Calculated properties

formula; space group; system; method; remark; result
β-Si3N4(0001) with 6.0 NH2 and 6.0 NH per nm²; -; "band of the antisymmetric Mo-F stretch of F bonded to Mo (mixed with the motion of the slab's own bonds; the higher in wavenumber of 2 such; 2 modes per cell) at the reacting site after the step N-MoF5* + NH3 → N-MoF4(NH2)* + HF (earlier: MoF6 binds at N-H and loses F as HF; one surface proton had also moved), 1.5 nm² cell"; DFT (PBEsol); the product may have lower forms; d_avg of the bonds involved in the stretching mode 1.927 Å
Cu2O(100) with 5.6 bridging OH per nm² (a model of copper's native oxide); -; reaction TiCl4 → TiCl3* + Cl* (with one of the surface's OH pulled off it and onto the Ti, so that the unit has no bond to the surface), 1.43 nm² cell; r2SCAN+rVV10; a product has no bond to the surface, and might desorb; "length of the new Ti-O bond in the product 1.73 Å; length of the new Cl-Cu bond in the product 2.15 Å"
N_O defect in a-In-Ga-Zn-O with a cation ratio of In:Ga:Zn = 4:1:1; -; O site, first-shell In at 2.05, 2.18, 2.26 and 2.46 Å in the undefected cell; r2SCAN meta-GGA; "a learned potential made the glass; not checked against measurements, and a related check on crystals missed; a single hole may be bound too weakly; one site in one model"; effective correlation energy U_eff 0.47 eV
methylated amorphous SiO2 (a model of SiOCH), with 2.8 Si-CH3 and 1.4 OH per nm², carrying the product of O-H* + RuCpEt(CO)2 → O-RuEt(CO)2* + CpH; -; reaction RuEt(CO)2* + H2 → RuH(CO)2* + C2H6, 1.45 nm² periodic slab model; HSE06-D3(BJ)//r2SCAN+rVV10; "not checked against measurements; one patch of a glass that a learned potential made; the slab may have a lower form"; "apparent activation energy relative to the separated reactants 0.02 eV; reaction energy from the separated reactants to the adsorbed products -1.10 eV; reaction energy including product desorption, relative to the separated reactants -0.81 eV; energy cost of desorbing the volatile by-product 0.29 eV"
tetragonal (P42/nmc) Hf0.5Zr0.5O2 with Zn on 6.25% of the cation sites and compensating vacancies on 3.12% of the O sites; -; stress-free, one quasi-random Hf15Zr15Zn2O62 cell; DFT-LDA; the same calculation in r2SCAN+rVV10 missed its lab check; ΔE vs. Pca2_1 -8.0 meV per formula unit
4H-silicon carbide; -; O–O defect pair (O_i–O_i), 4H polytype, charge -1, spin 1/2, about C1 symmetry, nucleus: O with 1 C at 1.42 Å and 2 Si at 1.63 to 2.10 Å, part of the defect, 3.0 Å from the atom with the most spin; PBEsol on HSE06 geometries; this charge is never the stable one; "Fermi contact hyperfine coupling a_iso of ¹⁷O 1.18 MHz; ¹⁷O anisotropic hfi parameter (A∥ − a)/2 -0.45 MHz; ¹⁷O C_Q -7.42 MHz; net unpaired spin inside the atomic Voronoi polyhedron 0.001 electrons"
gaseous SiH2(PMe3); -; name: dihydrido(trimethylphosphine)silicon; CCSD(T)//ωB97X-D3(BJ); not checked against measurements; "vertical ionization potential 7.36 eV; adiabatic IE 6.66 eV"
amorphous indium gallium oxide with an atomic In:Ga ratio of 3:1; -; In atom (bonded to 6 O at 2.07 to 2.35 Å), quenched, defect-free, sample ID 1; r2SCAN meta-GGA; "such values missed their lab check, which had only other elements; a learned potential made the glass"; "nuclear quadrupole interaction constant C_Q(¹¹⁵In) 233 MHz; asymmetry parameter η of the electric field gradient tensor 0.74"
amorphous In-Ga-Zn oxide (In:Ga:Zn = 5:1:3); -; "O atom (bonded to 2 In and 2 Zn; 2.69 Å from the defect) at an O vacancy holding two H (charge +2; as one H on metal and a hydroxyl; the missing O was bonded to 2 In and 1 Zn; nearest metals In at 2.0 Å, In at 2.1 Å, Zn at 2.3 Å, In at 3.2 Å and Zn at 3.3 Å)"; r2SCAN meta-GGA; "such values missed their lab check; a learned potential made the glass"; "nuclear quadrupole coupling constant C_Q of ¹⁷O 3.46 MHz; asymmetry parameter η of the electric field gradient tensor 0.72"
gas-phase reaction BH2(OiPr) → BH3 + Me2CO; -; -; r2SCAN-D4//PBE0-D3(BJ); not checked against measurements; enthalpy of reaction at 298 K 205.7 kJ mol⁻¹
aqueous cleavage of the Si-N bond of Si(OH)3-NH2 (a cluster model of silicon nitride) by water (helped by NH4⁺); -; 3 additional explicit water molecules, 1 M etchant, associative mechanism; ωB97M-V/SMD//B3LYP-D4; this method missed its lab check; G(product complex) − G(separated reactants) at 25 °C -26.2 kJ mol⁻¹
the gas-phase reaction IrHF2 → IrF + HF; -; -; ωB97M(2)//PBE0-D3(BJ); "not checked against measurements; spin-orbit coupling is treated only roughly"; enthalpy of reaction at 298 K 212.3 kJ mol⁻¹
molybdenum; Im-3m, No. 229; [111] tensile test under a steady hydrostatic tensile preload of 2 GPa, otherwise free to deform, stress and strain zeroed after preloading; r2SCAN meta-GGA; past the first instability in r2SCAN; "volume strain ε_V in tension at ε = 22.5% 8.5 %; volume strain ε_V in tension at ε = 25% 9.3 %; volume strain ε_V in tension at ε = 27.5% 9.8 %"
diamond cubic Si; Fd-3m; Pt on Si's site, charge +1, spin 1/2, about C3v symmetry, nucleus: Pt with 4 Si at 2.36 to 2.37 Å, part of the defect, 2.37 Å from the atom with the most spin; DD-PBE0 on HSE06 geometries; "transition-metal guests' couplings missed their lab check; the orbital term is left out, and may be large"; ¹⁹⁵Pt dipolar hyperfine constant A_dip (A_∥ = A_iso + 2A_dip) 254 MHz
the reaction Ru(CH3)Cp(CO)2(g) + 3 N2H4(g) → Ru(s) + 6 HCN(g) + 2 CO(g) + 7 H2(g); -; -; ωB97M(2) with measured sublimation enthalpies; the same calculation in ωB97M-V missed its lab check; reaction enthalpy at 298 K 5.62 eV
PH3 adsorbed on a bare TiN(100) slab; -; associative (non-dissociative) adsorption at 0.86 nm⁻²; r2SCAN+rVV10; the program warned about an electronic state; "q_ads (Bader, net) -0.01 e; adsorption-induced work function change -0.31 eV"
amorphous phase of In-Ga-Zn-O with 2:1:2 cation stoichiometry; -; "In atom (neighbours O at 2.08, 2.13, 2.25 and 2.35 Å; nearest metal Zn at 3.19 Å; 2.1 Å from the defect) with the most spin in its sphere at an O vacancy (charge +1; the missing O was bonded to 3 In; nearest metals In at 2.1 Å, In at 2.2 Å, In at 2.6 Å, In at 3.3 Å and Zn at 3.5 Å)"; LAK on r2SCAN geometries; "a learned potential made the glass; this form is never the stable one in HSE06"; "s-channel spin population in the atom's projector augmented-wave sphere 0.108 electrons; n_p↑ − n_p↓ within the atomic PAW sphere 0.087 electrons; d-projected spin population within the atomic PAW sphere 0.004 electrons"
ZrO2:Pb (9.38 cat%) in the monoclinic P21/c phase with compensating V_O on 4.69% of sites; -; cell and ions relaxed to zero stress, single Zr29Pb3O61 SQS cell; HSE06 hybrid DFT; not checked against measurements; mean optical dielectric constant 4.68
gaseous TaCl4(OEt); -; name: tetrachloro(ethoxo)tantalum; ωB97X-D3(BJ); -; ZPVE 2.077 eV
amorphous phase of In-Ga-Zn-O with 2:1:3 cation stoichiometry; -; "Zn atom (bonded to 5 O; 3.11 Å from the defect) at an O vacancy (charge +2; the missing O was bonded to 2 In and 2 Zn; nearest metals Zn at 2.5 Å, Zn at 2.5 Å, In at 2.5 Å, In at 3.0 Å and Zn at 3.1 Å)"; LAK on r2SCAN geometries; "such values missed their lab check; a learned potential made the glass"; QCC C_Q for Zn-67 15.0 MHz
SiHMe3 adsorbed on bare InP(110); -; coverage 0.68 per nm², intact; rev-vdW-DF2//r2SCAN+rVV10; the same calculation in r2SCAN+rVV10 missed its lab check; adsorption energy, defined as E(adsorbate/surface) − E(surface) − E(free adsorbate) -0.60 eV
[1-210] symmetric tilt grain boundary with boundary plane (20-21) in hcp Ti; -; -; r2SCAN + Landauer transport; "this method missed its lab check; the boundary changed form in its last relaxation"; "RA 1.65 fΩ m²; mean electron reflection probability 49.8 %; Landauer conductance per unit area 0.3017 ×10¹⁵ S/m²"
near-interface oxygen vacancy in a-HfO2/a-InGa3Zn2O8; -; z = 0.7 Å into amorphous InGa3Zn2O8, with z = 0 at interface 1; TASK; "one site in one model; one charge is only metastable; the glass itself may hold the carrier; a nearby site is lower; a lower state of another sort isn't counted; includes a wider rearrangement of the stack; a lower structure may be missing; the same calculation in HSE06 missed its lab check"; (+2/+1) charge transition level above the VBM of amorphous InGa3Zn2O8 3.13 eV
AlN(10-10) passivated with one NH2 group on every outermost Al and one H atom on every outermost N; -; "band of the rock of NH2 bonded to Al (mixed with the Al-N stretch of NH2 bonded to Al; motion of the slab's own bonds; 7 modes per cell) at the reacting site before the step N-H* + HfCl4 → N-HfCl3* + HCl, slab model with a cell area of 0.9 nm²"; DFT (PBEsol); -; harmonic vibrational frequency (intensity-weighted average) 735 cm-1
Sc adatom on free-standing 1H-MoSe2 monolayer with a MoSe_6 vacancy, one Mo removed with all six nearest Se; -; -; HSE06+rVV10 on r2SCAN+rVV10 geometries; "not checked against measurements; may not be converged; the empty opening is metastable; assumes that the spin changes freely; leaving the opening costs more"; cross-layer diffusion barrier starting at the landing site 0.32 eV
zinc blende Si0.5Ge0.5; F-43m, No. 216; H–O defect pair (H_i–O_i), an ordered alloy, charge 0, spin 1/2, about Cs symmetry, nucleus: Si with 4 Ge at 2.38 to 2.40 Å, 2.38 Å from the atom with the most spin; r2SCAN on HSE06 geometries; this charge is never the stable one; net unpaired spin inside the atomic Voronoi polyhedron 0.052 electrons
amorphous In-Zn oxide (In:Zn = 1:3); -; "Zn atom (bonded to 4 O; 3.82 Å from the defect) at interstitial H (charge +1; as a hydroxyl; nearest metals Zn at 2.4 Å, Zn at 2.4 Å, Zn at 2.4 Å, In at 2.5 Å and In at 2.7 Å)"; r2SCAN meta-GGA; "not checked against measurements; a learned potential made the glass; without the cell's charged background, about 0.2 eV higher per unit of positive charge; with the core hole its sign may differ"; "initial-state contribution to the Zn 1s binding energy shift from the average over Zn atoms in the defect-free film -0.13 eV; Zn 1s binding energy shift in the initial-state approximation, relative to the same atom without the defect 0.11 eV"
m-HfO2 (001) slab in vacuum (P21/c, 6 cation layers); -; 1 substitutional (NH)_O per 26 Å² of each surface; LDA on r2SCAN+rVV10 geometries; "not checked against measurements; sensitive to the arrangement of H"; absolute electrostatic potential energy difference between the vacuum regions on either side of the slab 0.00 eV
the gas-phase dissociative electron attachment e⁻ + Mg(NEtMe)(OH) → Mg(OH)⁻ + NEtMe; -; -; PBE0-D3(BJ)//ωB97X-D3(BJ); not checked against measurements; minimum energy thermochemically required for the reaction at 0 K 1.61 eV
reaction CH3N(CH3)CH2C(CH2)O* + O* → CH3N(CH3)CHC(CH2)O* + OH* on the Cu(111) surface; -; -; harmonic transition-state theory on optB88-vdW//rev-vdW-DF2; the same calculation in rev-vdW-DF2 missed its lab check on barriers; "log₁₀(k_1/s⁻¹), forward step, per site with θ = 1 for each adsorbed reactant, T = 200 °C 7.0; log₁₀(k_1/s⁻¹), forward step, per site with θ = 1 for each adsorbed reactant, T = 300 °C 8.1; log₁₀(k_1/s⁻¹), forward step, per site with θ = 1 for each adsorbed reactant, T = 400 °C 8.9; 300 °C reverse rate constant per site at unit coverages, log10(k/s⁻¹) 5.3"
gas-phase dissociative ionization e⁻ + InF3(OMe2) → InF3 + Me2O⁺ + 2 e⁻; -; -; r2SCAN-D4//ωB97X-D3(BJ); not checked against measurements; minimum energy thermochemically required for the reaction at 0 K 10.65 eV
SiCl4 adsorbed on a bare IrO2(110) slab; -; coverage 0.83 per nm², reacted: split into SiCl3 (on Ir and O) and Cl (on Ir), 1 Si-Cl bond opened; rev-vdW-DF2; "the same calculation in r2SCAN+rVV10 missed its lab check; the thin slab distorts; other products may be lower"; adsorption energy of the reacted state relative to the gas-phase molecule (negative if exothermic) -3.51 eV